Computed values

[r²SCAN] CsK2I2Br (Cmmm): bulk modulus = 11 GPa
[r²SCAN] Hf4ZnInN2 (P-6m2), Zn_In^×, 32-atom cell, chemical potentials of the pure elements: defect formation energy = 0.37 eV
[HSE] InCu3O2 (110) (Cmce), 6.9 Å slab (remark: doubtful: it includes the strain energy of another functional's geometry): surface energy = 0.53 J/m²
[PET-MAD-S 1.6 (machine-learned potential)] Li2GeF6 (P42/mnm): energy of formation = -2.98 eV per atom
[GGA-PBEsol] MgZr2Al (P4/mmm), neutral Al vacancy, 36-atom cell: density of states within about 0.4 eV of the Fermi level = 0.862 states/eV per atom
[SevenNet-0 (machine-learned potential)] MgZrCo4 (F-43m), Sn substituting for Mg, 1 in 4: substitution energy = -0.13 eV
[r²SCAN] V3W (Fm-3m), (110) surface, 8.5 Å film: density of states within about 0.2 eV of the Fermi level = 1.196 states/eV per atom
[HSE] GdMnSi (P4/nmm), Sb_Si, 1 of 8 replaced: density of states within about 0.4 eV of the Fermi level = 0.451 states/eV per atom, spin polarisation near the Fermi level = -19.17 %, net spin moment of the cell = 90.57 μB, largest spin moment on one atom = 7.321 μB
[HSE] PtCu2Al (C2/m), neutral Cu-on-Al antisite, 36-atom cell, from the pure elements (remark: doubtful: it includes the strain energy of another functional's geometry): defect formation energy = 1.10 eV
[HSE] Hf2Nb2VC5 (R-3m), Ta substituting for Nb, 1 in 8 (remark: doubtful: the cells may differ in a second way, such as a distortion that only some of them made, so their differences needn't come from the stated change): density of states within about 0.4 eV of the Fermi level = 0.196 states/eV per atom
[rev-vdW-DF2] Ti2NbSb (110) (P4/mmm), 12.2 Å slab: density of states within about 0.2 eV of the Fermi level = 0.919 states/eV per atom
[GGA-PBEsol] U2Ni12P7 (P-6), neutral P vacancy (7-fold site), 42-atom cell: spin polarisation near the Fermi level = 28.70 %, largest spin moment on one atom = 1.503 μB
[LDA] MgGa5 (110) (C2/m), 11.0 Å slab: work function = 4.37 eV
[PET-OMAD-S (machine-learned potential)] SrSn2Se3 (110) (Pmc21), 11.3 Å slab: surface energy = 0.38 J/m²
[HISS] orthorhombic LaS2: calculated widest gap near the Fermi level = 1.617 eV, calculated gap between filled and empty levels = 1.617 eV
[r2SCAN+D4+SOC] BaAgGa3 (I4mm), neutral Ga-on-Ag antisite, 25-atom cell: density of states within about 0.4 eV of the Fermi level = 0.389 states/eV per atom
[GGA-PBEsol] SrTi4O8 (R-3m): density of states within about 0.4 eV of the Fermi level = 0.561 states/eV per atom
[r²SCAN] Pd2Ge (I4/mmm): density of states within about 0.4 eV of the Fermi level = 0.347 states/eV per atom
[GGA-PBEsol] Au3Ag4In2 (C2/m), (100) surface, 8.8 Å film: work function = 4.30 eV
[HSE] Ta5Pd (P4/mmm) (remark: doubtful: it includes the strain energy of another functional's geometry): energy of formation = -0.12 eV per atom
[rigid-ion Morse (force field)] SnO2 (Pnma), (001) surface, 11.3 Å film: surface energy = 1.29 J/m²
[SevenNet-0 (machine-learned potential)] Hf5Mn4Fe (P4/mmm): volume = 15.6 Å³ per atom
[MEAM (force field)] Pt5Al (P-62m): lowest optical phonon at the zone centre (negative if imaginary) = 85.40 cm⁻¹
[GGA-PBEsol] Cs2PdSb2 (010) (Cmcm), 22.6 Å slab: calculated smallest direct gap = 0.949 eV